Simulation summary

We ran PET-OMat-S (machine-learned potential) on Mn3N (space group P-6m2) and found that its volume per atom is 9.3 Å3/atom. We ran WC on MoAl (space group P4/nmm, tetragonal) and found that its electronic DOS in a window of about ±0.2 eV centered on the Fermi energy is 0.494 states/eV per atom and its ⟨vF⟩ is 4.525 10⁵ m/s.